Computed values

According to optB88-vdW//rev-vdW-DF2, BHCl2(ads) → BCl2(ads) + H(ads) on the W(110) surface (remark: the same calculation in rev-vdW-DF2 missed its lab check) has an activation energy (Ea) relative to the adsorbed reactant state of 0.53 eV and a transition-state energy relative to the gas-phase reactant of -1.80 eV.

According to rev-vdW-DF2, the surface reaction cyclo[C(CH2)CHCHCHCH](ads) → cyclo[C(CH2)CCHCHCH](ads) + H(ads) on Al3Sc(111) with mixed Al/Sc termination (remark: this method missed its lab check) has an activation energy (Ea) relative to the adsorbed reactant state of 1.52 eV and a transition-state energy relative to the gas-phase reactant of -0.97 eV.

At the optB88-vdW//rev-vdW-DF2 level, CHCHCHCHCH* → CHCHCHCCH* + H* on Co/Si-terminated CoSi(100) (remark: the same calculation in rev-vdW-DF2 missed its lab check) shows an activation energy (Ea) relative to the adsorbed reactant state of 0.91 eV.

According to optB88-vdW//rev-vdW-DF2, the dissociation of adsorbed BI into adsorbed B and I on Cu(111) (remark: the same calculation in rev-vdW-DF2 missed its lab check) has an activation energy (Ea) relative to the adsorbed reactant state of 0.72 eV.

According to RPBE//rev-vdW-DF2, CH3NH* → CH3N* + H* on the Ni/Si-terminated NiSi(010) surface (lattice parameters b < a < c) has an activation energy (Ea) relative to the adsorbed reactant state of 1.09 eV.

According to r²SCAN+rVV10//rev-vdW-DF2, the reaction Al(CH3CH(CH2)CH3)2(CH2CHCH2)* → Al(CH3CH(CH2)CH3)(CH2CHCH2)* + CH3CH(CH2)CH3* on Al/Ni-terminated NiAl(110) (remark: the same calculation in rev-vdW-DF2 missed its lab check; the barrier may be far too high, as the path may not begin at the reactant's lowest pose) has an activation energy (Ea) relative to the adsorbed reactant state of 0.41 eV and a transition-state energy relative to the gas-phase reactant of -1.42 eV.

According to optB88-vdW//rev-vdW-DF2, the reaction Ta((CH3)3CN)(N(CH3)2)N* → Ta((CH3)3CN)(N(CH3)2)* + N* on N-terminated ε-TaN(10-11) (remark: the same calculation in rev-vdW-DF2 missed its lab check) has an activation energy (Ea) relative to the adsorbed reactant state of 1.10 eV.

According to optB88-vdW//rev-vdW-DF2, Ti(CH3)Cl2(ads) → TiCl2(ads) + CH3(ads) on C49-TiSi2(021) (Si termination, a < c < b) (remark: the same calculation in rev-vdW-DF2 missed its lab check; the surface itself rearranges) has an activation energy (Ea) relative to the adsorbed reactant state of 0.23 eV.

At the rev-vdW-DF2 level, AlHF(ads) → AlH(ads) + F(ads) on the Rh(111) surface (remark: this method missed its lab check; a bond is so stretched that an adsorbate may be little more than its pieces) shows an activation energy (Ea) relative to the adsorbed reactant state of 2.34 eV.

At the rev-vdW-DF2 level, the elementary step SiHI* + * → SiI* + H* on tetragonal MoSi2(112) with Si termination (remark: this method missed its lab check; the surface itself rearranges) shows an activation energy (Ea) relative to the adsorbed reactant state of 0.56 eV.

According to RPBE//rev-vdW-DF2, IrCl* → Ir* + Cl* on I-precovered Ir(111) (5.8 I/nm²) (1.03 nm² surface supercell) has an activation energy (Ea) relative to the adsorbed reactant state of 0.74 eV, a reverse barrier referenced to the products adsorbed separately of 0.82 eV and a transition-state energy relative to that on the clean surface, both referenced to the gas phase of -0.18 eV.

According to rev-vdW-DF2, the reaction Ti(N(CH3)2)2(C2H5)Cl* → Ti(N(CH3)2)2Cl* + C2H5* on Al-terminated γ-TiAl(110) (remark: this method missed its lab check) has an activation energy (Ea) relative to the adsorbed reactant state of 0.62 eV.

According to RPBE//rev-vdW-DF2, the reaction Ru(acac)(CO)* → Ru(acac)* + CO* on Ru(10-11) (acac: acetylacetonate) has an activation energy (Ea) relative to the adsorbed reactant state of 0.43 eV.

According to rev-vdW-DF2, the reaction Co(EtCp)2* → Co(cyclo[C(CHCH3)CHCHCHCH])(EtCp)* + H* on Al/Co-terminated CoAl(110) (remark: this method missed its lab check) has an activation energy (Ea) relative to the adsorbed reactant state of 0.62 eV and a transition-state energy relative to the gas-phase reactant of -1.11 eV.

At the RPBE//rev-vdW-DF2 level, the dissociation of adsorbed Mo(OH)Cl4 into adsorbed MoCl4 and OH on the Si-terminated Mo3Si(110) surface shows an activation energy (Ea) relative to the adsorbed reactant state of 0.23 eV.

According to rev-vdW-DF2, CH3CHNHCH3* dissociation to CH3CNHCH3* + H* on Ni-terminated δ-Ni2Si(100) (cell axes ordered b < a < c) (remark: this method missed its lab check) has an activation energy (Ea) relative to the adsorbed reactant state of 0.80 eV.

At the rev-vdW-DF2 level, the reaction cyclo[CH(SiH)CHCHCHCH]* → (Cp)* + SiH* on Si-terminated ZrSi2(021) (axes c < a < b) (remark: this method missed its lab check) shows an activation energy (Ea) relative to the adsorbed reactant state of 0.32 eV.

According to optB88-vdW//rev-vdW-DF2, the elementary step CH3CH(CH3)NH* + * → CH3CH(CH3)N* + H* on CoSi2(111) with Si termination (remark: the same calculation in rev-vdW-DF2 missed its lab check) has an activation energy (Ea) relative to the adsorbed reactant state of 1.50 eV.

At the RPBE//rev-vdW-DF2 level, the reaction Ir(PF3)2* → Ir(PF3)* + PF3* on Si-terminated IrSi(011) (axes b < a < c) shows an activation energy (Ea) relative to the adsorbed reactant state of 1.03 eV.

According to RPBE//rev-vdW-DF2, cyclo[CH2CH2CH2CH2CH2]_ads → cyclo[CH2CH2CH2CH2CH]_ads + H_ads at the nickel (111) surface (remark: the reactant is unbound in this method, so this means little) has an activation energy (Ea) relative to the adsorbed reactant state of 1.03 eV.

According to r²SCAN+rVV10//rev-vdW-DF2, the reaction Rh(acac)(CO)* → Rh(CO)* + acac* on Si-terminated MnP-type RhSi(011) (axes b < a < c) (acac: acetylacetonate) (remark: the same calculation in rev-vdW-DF2 missed its lab check) has an activation energy (Ea) relative to the adsorbed reactant state of 1.12 eV.

According to rev-vdW-DF2, Mo(PF)F2(ads) → Mo(PF)F(ads) + F(ads) on the Mo(110) surface (remark: this method missed its lab check) has an activation energy (Ea) relative to the adsorbed reactant state of 0.18 eV.

At the rev-vdW-DF2 level, the dissociation step *Ti(NH3)F → *TiF + *NH3 on the (100) facet of TiN terminated by both N and Ti (remark: this method missed its lab check) shows an activation energy (Ea) relative to the adsorbed reactant state of 0.58 eV.

At the optB88-vdW//rev-vdW-DF2 level, the reaction CN* → C* + N* on Al-terminated θ-CuAl2(001) (remark: the same calculation in rev-vdW-DF2 missed its lab check; the surface itself rearranges) shows an activation energy (Ea) relative to the adsorbed reactant state of 1.41 eV.